{"compound": "molybdenum cobalt silicide (MoCoSi)", "space_group": "F-43m", "system": "(110) surface plane, film thickness 9.7 Å", "method": "GGA-PBEsol", "net moment [μB/atom]": 0.0}